Simulation summary

Within r²SCAN+rVV10, the reaction Zr(NMe2)4 → C8H23N4Zr* + H* (by C-H scission, with the H going to the surface's N; Zr(NMe2)4 = tetrakis(dimethylamido)zirconium) on clean TiN (100) facet (1.16 nm² periodic slab model) is found to have a qB(reacting Ti, TS) from Bader charge analysis of 1.83 e, a qB(reacting N, TS) from Bader charge analysis of -1.72 e, a qB(reacting C, TS) from Bader charge analysis of -0.08 e and a qB(reacting H, TS) from Bader charge analysis of 0.36 e.